Relaxed structures from a DFT study of the aqueous cleavage of the Si-N bond of Si(OSiH3)3-NHSiH3 (a cluster model of silicon oxynitride) by HF2⁻ with NH4⁺; 3 further explicit waters, its parts already together

They can include metastable forms and fragments. Learned potentials proposed many of the starting structures.

The reactants' complex (2 F, 24 H, 2 N, 6 O and 5 Si atoms, singlet), relaxed in B3LYP-D4 in a continuum of water:
39
pbc="F F F"
Si -2.027 -2.331 -0.723
O -1.057 -1.044 -0.377
Si -0.951 0.527 -0.001
O -2.414 1.228 -0.003
Si -3.606 2.031 -0.807
O -0.013 1.171 -1.179
Si 0.828 2.558 -1.509
N -0.295 0.783 1.548
Si -0.826 1.97 2.702
F 1.471 -2.861 1.397
F 1.084 -3.427 -0.794
N 1.469 -1.182 -2.357
O 3.594 -0.018 -0.964
O -0.613 -1.93 2.892
O 2.435 -0.39 1.476
H -3.443 -1.891 -0.679
H -1.811 -3.403 0.271
H -1.707 -2.821 -2.083
H -4.139 3.084 0.087
H -3.054 2.644 -2.039
H -4.682 1.077 -1.16
H 1.714 2.891 -0.369
H 1.632 2.303 -2.724
H -0.121 3.671 -1.745
H 2.306 -0.711 -1.933
H 0.142 1.959 3.825
H -0.883 3.34 2.129
H -2.179 1.635 3.209
H 1.258 -3.166 0.241
H 0.668 -0.543 -2.28
H 0.689 0.486 1.643
H 1.645 -1.403 -3.341
H 1.272 -2.056 -1.824
H 3.802 0.92 -1.09
H 3.225 -0.087 -0.047
H 0.111 -2.342 2.373
H -0.669 -1.032 2.513
H 2.123 -1.331 1.482
H 3.022 -0.308 2.242

The products' complex (2 F, 24 H, 2 N, 6 O and 5 Si atoms, singlet), relaxed in B3LYP-D4 in a continuum of water:
39
pbc="F F F"
Si 1.48 3.001 0.529
O 0.419 1.741 0.358
Si 0.107 0.424 1.339
O 1.124 -0.89 1.28
Si 2.406 -1.378 2.195
O -1.209 0.431 2.349
Si -1.46 0.926 3.9
N 1.363 -1.842 -1.619
Si 2.718 -0.765 -1.792
F -0.854 -0.259 0.094
F 1.093 1.14 2.599
N -0.971 -0.77 -2.973
O -1.104 1.89 -1.974
O -3.327 -2.138 -2.09
O -3.539 -0.557 0.138
H 1.418 3.756 -0.746
H 1.085 3.901 1.638
H 2.865 2.519 0.736
H 2.839 -2.686 1.648
H 3.539 -0.427 2.113
H 2.011 -1.556 3.613
H -2.886 0.654 4.207
H -1.208 2.379 4.056
H -0.615 0.173 4.858
H -0.872 -0.807 -3.992
H 3.305 -0.999 -3.134
H 3.786 -0.947 -0.772
H 2.232 0.631 -1.698
H -0.126 -1.208 -2.522
H -1.038 0.225 -2.665
H 1.521 -2.806 -1.916
H 0.958 -1.844 -0.678
H -1.834 -1.283 -2.692
H -0.644 2.559 -2.503
H -0.574 1.812 -1.148
H -4.096 -1.998 -2.663
H -3.511 -1.607 -1.275
H -3.823 -0.99 0.957
H -2.575 -0.409 0.249

An intermediate (2 F, 24 H, 2 N, 6 O and 5 Si atoms, singlet), relaxed in B3LYP-D4 in a continuum of water:
39
pbc="F F F"
Si 1.92 -3.005 1.704
O 1.27 -1.499 1.79
Si 0.509 -0.469 0.717
O 0.363 0.791 1.901
Si 0.628 0.815 3.511
O -1.162 -0.625 0.586
Si -2.121 -1.639 -0.299
N 1.361 0.606 -0.361
Si 2.104 2.084 0.176
F -2.72 2.266 -1.302
F 0.658 -1.761 -0.538
N -2.515 1.71 1.38
O -0.586 1.707 -2.154
O 0.931 -2.016 -3.191
O -0.662 -0.037 -4.161
H 3.019 -3.075 0.709
H 0.899 -4.032 1.378
H 2.48 -3.307 3.045
H 2.055 0.602 3.866
H 0.229 2.158 4.008
H -0.189 -0.2 4.229
H -3.516 -1.269 0.048
H -1.935 -1.458 -1.756
H -1.9 -3.058 0.066
H -1.951 0.837 1.302
H 2.981 2.534 -0.941
H 1.112 3.157 0.424
H 2.961 1.941 1.38
H -1.753 1.99 -1.685
H -1.989 2.42 1.898
H 1.807 0.167 -1.166
H -3.399 1.522 1.863
H -2.7 2.044 0.411
H -0.63 1.06 -2.918
H 0.014 1.296 -1.479
H 1.871 -1.899 -3.397
H 0.87 -1.919 -2.213
H -0.26 0.324 -4.966
H -0.054 -0.764 -3.867

An intermediate (2 F, 24 H, 2 N, 6 O and 5 Si atoms, singlet), relaxed in B3LYP-D4 in a continuum of water:
39
pbc="F F F"
Si -1.003 2.641 -3.277
O -0.15 1.93 -2.058
Si -0.444 0.76 -0.923
O -0.135 -0.826 -1.281
Si -0.851 -1.979 -2.215
O -0.913 1.19 0.616
Si -2.424 1.445 1.256
N 1.415 0.931 -0.374
Si 2.629 0.975 -1.702
F -2.092 0.61 -1.429
F 1.875 -1.081 1.485
N -0.471 -2.212 1.957
O 2.805 -2.615 -0.447
O 0.865 0.889 2.964
O -1.023 -0.635 4.255
H -1.468 1.633 -4.259
H -0.08 3.586 -3.949
H -2.167 3.39 -2.746
H 0.137 -3.075 -2.362
H -1.194 -1.444 -3.554
H -2.072 -2.512 -1.563
H -3.207 0.188 1.291
H -3.16 2.485 0.5
H -2.202 1.92 2.641
H 1.624 0.159 0.297
H 3.912 0.487 -1.15
H 2.772 2.377 -2.14
H 2.178 0.101 -2.8
H -0.323 -0.02 3.918
H -0.393 -3.225 2.09
H -1.16 -2.027 1.222
H 0.471 -1.802 1.695
H -0.784 -1.76 2.845
H 2.454 -2.043 0.281
H 2.106 -2.614 -1.116
H 1.353 0.152 2.521
H 0.292 1.217 2.246
H 1.504 1.791 0.18
H -0.675 -0.986 5.088
